First-principles data

| crystal | symmetry | system | functional | remark | calculated minimum direct energy gap [eV] | experiment |
|---|---|---|---|---|---|---|
| Cu2HgSnSTe3 | Cm | - | HSEsol | doubtful | 0.451 | - |
| HgZn4S5 | I-4 | -0.8% biaxial strain in the (001) plane | HSE06 hybrid DFT | - | 2.574 | - |
| CdZn7Se2Te6 | Pmm2 | +1.6% biaxial strain in the (010) plane | GLLB-SC | - | 1.423 | - |
| zinc-blende AlAs | F-43m | -1% biaxial strain in the (111) plane | r2SCAN meta-GGA | - | 2.707 | unstrained AlAs (zincblende, F-43m): smallest direct gap 3.14 eV (300 K, transmission) |